DFT results

Task: estimate the HISS result for a Si dangling bond (backed by two Si and one Ge, a centre of the Pb family) near the interface of SiO2 on Si0.75Ge0.25(001) with the in-plane lattice parameter of the Si0.75Ge0.25 fixed to that of Si (0.9 Å into the Si0.75Ge0.25 from interface 1, total charge 0, reaction: Si-F + H2O → Si-OH + HF) (remark: one path at one site in one model; not checked against measurements).
Answer: energy of the transition state relative to the neutral passivated site alone and H2O in the gas 1.11 eV and energy of the final state relative to the neutral passivated site alone and H2O in the gas 0.05 eV

Task: estimate the r2SCAN+rVV10 result for a Si dangling bond (backed by three C) near the interface of SiO2 on 4H-SiC(11-20) (0.8 Å into the 4H-SiC from interface 1, total charge 0, reaction: Si-H + H2O → Si-OH + H2) (remark: one path at one site in one model; more than one step, with one saddle converged; not checked against measurements).
Answer: energy of the transition state relative to the neutral passivated site alone and H2O in the gas 1.14 eV